Simulation summary

| compound | symmetry | system | method | remark | result |
|---|---|---|---|---|---|
| MgCd3S4 | P3m1 | -1.5% uniaxial strain along [0001] | SCAN+rVV10 | - | calculated direct band gap 1.944 eV |
| HfZr4TaN6 | P3m1 | - | GGA-PBEsol | without LO-TO splitting | highest optical phonon frequency at Γ 662 1/cm |
| RhCu3 | Pmmm | - | HSE | - | calculated band-gap energy 0.00 eV |
| Hf3MoN | Pm-3m | - | SevenNet-0 (machine-learned potential) | - | average volume per atom 17.3 Å³ per atom |
| Ba2SrF6 | Immm | - | WC | - | average volume per atom 18.3 Å³ per atom |
| K2CdSnS4 | I-4 | - | GGA-PBEsol | - | orientationally averaged effective hole mass (harmonic average) 0.786 m0 |
| ordered VSi0.75Ge0.25 | R3 | - | MS-PBEl | - | density of states N(E) averaged over approximately E_F ± 0.2 eV 0.473 states/eV per atom |
| LiSrCuCl6 | P312 | - | GGA-PBEsol | - | average volume per atom 23.3 Å³ per atom |
| cubic perovskite BaNbO3 | Pm-3m | - | GGA-PBEsol | - | density of states N(E) averaged over approximately E_F ± 0.4 eV 0.243 states/eV per atom; Voigt–Reuss–Hill shear modulus 97.89 GPa; E_VRH 250.1 GPa; C11 358.5 GPa; C12 101.8 GPa; C44 81.58 GPa |
| ordered RuGa0.5Al0.5 | Fm-3m | - | PET-OMAD-S (machine-learned potential) | - | average volume per atom 13.2 Å³ per atom |
| ScHfN | P-6m2 | - | r²SCAN | - | density of states N(E) averaged over approximately E_F ± 0.2 eV 0.342 states/eV per atom; ħω_p (directional average) 2.444 eV; in-plane Drude plasma frequency 2.595 eV; Drude plasma energy ħω_p along the c axis 2.110 eV; directionally averaged resistivity–mean free path product 29.87 10⁻¹⁶ Ω m²; basal-plane ρλ 28.82 10⁻¹⁶ Ω m² |
| Ca2CuSi | Amm2 | - | LAK | - | enthalpy of formation -0.28 eV atom⁻¹ |
| ordered MgTe0.75Se0.25 | P6_3mc | - | r²SCAN | - | average volume per atom 31.7 Å³ per atom |
| defect chalcopyrite MnGa2S4 | - | -3% biaxial strain in the (001) plane | r²SCAN+SOC | - | maximum local spin moment 4.362 μ_B; maximum absolute m_orb over all atomic sites 0.001 μ_B |
| ScGaBi2S6 | Pm | - | PBE0 | - | B_0 33 GPa |
| YAg2Si2 | I4/mmm | - | HSE | - | B_0 102 GPa |